Ca2PaPuO8 (Cmmm) by r²SCAN -> net magnetization 0.08 μB per atom